Computed values

Q: What does r2SCAN+rVV10 give for the $\mathrm{In_{Sn}}$ defect in SnPbSeTe (No. 160) (1 of 7 replaced)?
A: The calculated energy gap between occupied and unoccupied states is 0.000 eV.

Task: estimate the HSEsol result for the $\mathrm{V_{In}}^{0}$ defect in In$_2$PN (No. 115) (supercell of 32 atoms) (remark: doubtful: the moment doesn't fit the electron count, so bands are partly filled on this k-mesh).
Answer: calculated energy gap between occupied and unoccupied states 0.000 eV, cell spin magnetic moment 1.25 Bohr magnetons and largest on-site spin moment 0.355 Bohr magnetons

Task: estimate the DFT (PBE) result for Zn substituting for Ga (site 2 of 2) in In2Ga2AlAs5 (R3m) (1 in 8).
Answer: calculated energy gap between occupied and unoccupied states 0.000 eV

Q: What does GFN1-xTB (tight binding) give for a neutral N interstitial in 1T-TiS2 (P-3m1) (under +1% of biaxial strain in the (0001) plane, 27-atom cell) (remark: doubtful: it relaxed to a cell whose proportions differ from the given one's by over 8%)?
A: The calculated energy gap between occupied and unoccupied states is 0.000 eV.

Q: What does DFT (PBE) give for the $\mathrm{Ta_{Mo}}$ defect in WMo$_2$Si$_6$ (No. 21) (12.5% Ta substitution)?
A: The calculated energy gap between occupied and unoccupied states is 0.000 eV.

Q: What does BLYP give for the $\mathrm{Sb_{i}}^{0}$ defect in In$_3$AsSb$_2$ (No. 119) (supercell of 30 atoms)?
A: The calculated energy gap between occupied and unoccupied states is 0.000 eV.

Task: estimate the DFT-LDA result for the $\mathrm{Ge_{P}}$ defect (site 1 of 4) in In$_4$GaP$_4$As (No. 8) (1 of 12 replaced).
Answer: calculated energy gap between occupied and unoccupied states 0.000 eV

Q: What does rSCAN give for the $\mathrm{P_{C}}$ defect (site 2 of 4) in 8H-SiC (12.5% P substitution)?
A: The calculated energy gap between occupied and unoccupied states is 0.000 eV.

Task: estimate the DFT (PBEsol) result for the $\mathrm{V_{N}}^{0}$ defect (next to 1 Ga, 3 In and 2 Sc) in ScIn$_4$GaN$_6$ (No. 12) (supercell of 24 atoms).
Answer: calculated energy gap between occupied and unoccupied states 0.000 eV

Task: estimate the DFT (PBEsol) result for In$_2$Ga$_2$P$_3$As (No. 160).
Answer: calculated energy gap between occupied and unoccupied states 0.171 eV

Task: estimate the DFT-LDA result for the $\mathrm{V_{Te}}^{0}$ defect (site 1 of 3) in W$_4$S$_5$Te$_3$ (No. 6) (supercell of 24 atoms).
Answer: calculated energy gap between occupied and unoccupied states 0.151 eV

Task: estimate the DFT (PBE) result for a neutral H interstitial (H(i)) in AuCrS2 (R-3m) (supercell of 32 atoms).
Answer: calculated energy gap between occupied and unoccupied states 0.000 eV

Q: What does rSCAN give for the $\mathrm{As_{S}}$ defect (4-fold site) in a sheet of SrBiS$_2$F (25% As substitution)?
A: The calculated energy gap between occupied and unoccupied states is 0.000 eV.

Task: estimate the DFT-LDA result for Sc substituting for Zr (site 2 of 4) in Zr4PtPd3Si4 (Pm) (1 in 8).
Answer: calculated energy gap between occupied and unoccupied states 0.000 eV

Q: What does DFT (PBEsol) give for the $\mathrm{Ge_{As}}$ defect (site 1 of 3) in Nb$_6$As$_5$P (No. 5) (1 of 15 replaced)?
A: The calculated energy gap between occupied and unoccupied states is 0.000 eV.

Task: estimate the DFT (PBE) result for the $\mathrm{Sb_{Ge}}$ defect in SnGe (No. 186) (25% Sb substitution).
Answer: calculated energy gap between occupied and unoccupied states 0.000 eV

Q: What does PBE+D3 give for the $\mathrm{V_{As}}^{0}$ defect (site 4 of 6) in In$_2$Al$_5$PAs$_6$ (No. 1) (supercell of 28 atoms)?
A: The calculated energy gap between occupied and unoccupied states is 0.000 eV.

Task: estimate the DFT (PBE) result for the $\mathrm{Zn_{In}}$ defect (site 4 of 6) in In$_3$As$_2$Sb (No. 1) (1 of 12 replaced).
Answer: calculated energy gap between occupied and unoccupied states 0.000 eV

Q: What does r2SCAN meta-GGA give for P substituting for Si (site 2 of 7) in SnGe4Si7 (Cm) (14.3% P)?
A: The calculated energy gap between occupied and unoccupied states is 0.000 eV.

Task: estimate the DFT-LDA result for BiSb3SeTe5 (R3m).
Answer: calculated energy gap between occupied and unoccupied states 0.069 eV

Task: estimate the DFT (PBEsol) result for the $\mathrm{Al_{Sb}}^{0}$ defect in AlIn$_3$NSb$_3$ (No. 160) (biaxial ε$_∥$ = +1.2%, (0001) plane in the ordered lattice's basis, cell size 32 atoms).
Answer: calculated energy gap between occupied and unoccupied states 0.000 eV

Task: estimate the HSEsol result for the $\mathrm{P_{C}}$ defect in zinc-blende GeC (25% P substitution).
Answer: calculated energy gap between occupied and unoccupied states 0.000 eV

Q: What does r2SCAN+rVV10 give for the $\mathrm{Sn_{Al}}$ defect (next to 2 As and 2 Sb) in Ga$_3$Al$_3$As$_2$Sb$_4$ (No. 1) (1 of 6 replaced)?
A: The calculated energy gap between occupied and unoccupied states is 0.000 eV.

Q: What does r2SCAN meta-GGA give for the $\mathrm{Sb_{Mg}}$ defect in geikielite (MgTiO$_3$) (No. 148) (1 of 8 replaced)?
A: The calculated energy gap between occupied and unoccupied states is 0.000 eV.